Calculated properties

Formula	Space group	Method	Result
CuSiP2	I-42d	r2SCAN	mass density 3.60 g/cm3; signed distance to the hull of all other phases (positive above) 68 meV per atom; crystal binding energy relative to isolated atoms 4.01 eV per atom; density of states at the Fermi level 0.59 per eV per atom
V3TaH4	C2/m, no. 12	PBEsol	mass density 8.43 g/cm3; density of states at the Fermi level 0.33 per eV per atom